Calculated properties

DFT (PBEsol) predicts that an unsupported nanowire of diameter 1.91 nm with its axis along [110], made of cobalt monoaluminide (Pm-3m) (Al51Co51 per period, 102 atoms in total) has a maximum magnetic moment per atomic site of 1.26 μB, a minimum atomic magnetic moment m_min (negative when opposite to the largest moment) of -1.09 μB and a net magnetic moment per 102-atom cell (sum of atomic moments) of 1.96 μB.
DFT (r2SCAN) gives cleavage fracture on a (01-12) plane decorated with Si_Al substitutional defects in aluminum(III) oxide (R-3c) (corundum-type structure, 2.05 Si per nm² or 1 per 2 primitive cells of the plane, neutral cell, cut between atomic planes 1.35 Å apart, with O outermost on both sides) a largest magnetic moment on any atom after rigid separation by 2.2 Å of 0.30 μB and a maximum local magnetic moment at large rigid separation of 0.29 μB.
PBEsol on rescaled r2SCAN geometries gives a free-standing 3.03 nm thick (0001) film of TaN (P-6m2) (21 atomic layers, both faces Ta-terminated) (remark: functionals differ widely on its moments) a maximum magnetic moment per atomic site of 0.00 μB.
DFT (PBEsol) predicts that a free-standing 1.84 nm thick (11-20) film of Co (P63/mmc) (15 atomic layers) (remark: a lower magnetic state may have been missed) has a maximum magnetic moment per atomic site of 1.87 μB, a minimum atomic magnetic moment m_min (negative when opposite to the largest moment) of 1.57 μB and a net magnetic moment per 30-atom cell (sum of atomic moments) of 48.70 μB.
DFT (r2SCAN) predicts that an unsupported (010) film with a thickness of 0.77 nm, made of rhodium monosilicide (Pnma) (5-atomic-layer-thick film) (remark: magnetic here, unlike the bulk, perhaps spuriously; functionals differ widely on its moments) has a maximum magnetic moment per atomic site of 0.20 μB, a minimum atomic magnetic moment m_min (negative when opposite to the largest moment) of -0.01 μB and a net magnetic moment per 20-atom cell (sum of atomic moments) of 1.10 μB.
DFT (r2SCAN) gives an unsupported (112) film with a thickness of 1.13 nm, made of niobium monoarsenide (I41md) (asymmetric slab of 10 atomic layers, ordered F adlayer (3.2 atoms/nm²) on the Nb-terminated top surface) (remark: magnetic here, unlike the bulk, perhaps spuriously; functionals differ widely on its moments) a maximum magnetic moment per atomic site of 0.74 μB, a minimum atomic magnetic moment m_min (negative when opposite to the largest moment) of -0.03 μB and a net magnetic moment per 21-atom cell (sum of atomic moments) of 2.44 μB.
RPBE on rescaled r2SCAN geometries gives a free-standing 0.8 nm diameter [110] nanowire of HfN (Fm-3m) (14 atoms per repeat, as Hf7N7) (remark: another spin state competes) a maximum magnetic moment per atomic site of 0.42 μB, a minimum atomic magnetic moment m_min (negative when opposite to the largest moment) of -0.22 μB and a net magnetic moment per 14-atom cell (sum of atomic moments) of 0.27 μB.
DFT (r2SCAN) gives cleavage fracture on a (111) plane decorated with Au_Rh substitutional defects in elemental rhodium (Fm-3m) (Au areal density 4.0 nm⁻², i.e. 1 per 4 in-plane primitive cells, uncharged cell, interlayer spacing 2.19 Å at the cut) (remark: r2SCAN probably overstates the clean faces' magnetism) a largest magnetic moment on any atom after rigid separation by 0.65 Å of 0.34 μB, a largest magnetic moment on any atom after rigid separation by 0.9 Å of 0.50 μB, a largest magnetic moment on any atom after rigid separation by 1.4 Å of 0.64 μB, a largest magnetic moment on any atom after rigid separation by 2.2 Å of 0.70 μB and a maximum local magnetic moment at large rigid separation of 0.69 μB.
RPBE on rescaled r2SCAN geometries predicts that an unsupported (112) film with a thickness of 3.04 nm, made of tantalum monophosphide (I41md) (28-atomic-layer slab, asymmetrically terminated, topmost layer Ta) (remark: functionals differ widely on its moments) has a maximum magnetic moment per atomic site of 0.14 μB, a minimum atomic magnetic moment m_min (negative when opposite to the largest moment) of 0.00 μB and a net magnetic moment per 56-atom cell (sum of atomic moments) of 0.28 μB.
PBEsol on rescaled r2SCAN geometries predicts that an unsupported nanowire of diameter 0.59 nm with its axis along [001], made of ditungsten nitride (I41/amd) (W12N6 per period, 18 atoms in total) (remark: functionals differ widely on its moments) has a maximum magnetic moment per atomic site of 0.00 μB.
DFT (r2SCAN) predicts that cleavage fracture on a (111) plane decorated with Ni_Ir substitutional defects in iridium (Fm-3m) (Ni areal density 3.91 nm⁻², i.e. 1 per 4 in-plane primitive cells, uncharged cell, interlayer spacing 2.22 Å at the cut) (remark: r2SCAN probably overstates the clean faces' magnetism) has a maximum local magnetic moment at large rigid separation of 1.00 μB.
DFT (r2SCAN) predicts that brittle cleavage parallel to the (100) crystallographic plane of carborundum (F-43m) (split across an interplanar gap of 1.09 Å, exposing silicon on one face and carbon on the opposite face) has a largest magnetic moment on any atom after rigid separation by 0.8 Å of 0.14 μB, a largest magnetic moment on any atom after rigid separation by 1.4 Å of 0.20 μB, a largest magnetic moment on any atom after rigid separation by 1.9 Å of 0.52 μB, a largest magnetic moment on any atom after rigid separation by 2.6 Å of 0.56 μB and a largest magnetic moment on any atom after rigid separation by 3.6 Å of 0.57 μB.